Calculated properties

an isolated pair of neutral V and Pt atoms, lowest electronic state found, relative to the separate atoms | scalar-relativistic Hartree-Fock (remark: not checked against measurements) | two-body interaction energy at 0.3 Å separation: 9987.5 eV | two-body interaction energy at 0.35 Å separation: 6668.5 eV | two-body interaction energy at 0.4 Å separation: 4551.2 eV | two-body interaction energy at 0.45 Å separation: 3191.4 eV | two-body interaction energy at 0.5 Å separation: 2303.1 eV | two-body interaction energy at 0.6 Å separation: 1269.6 eV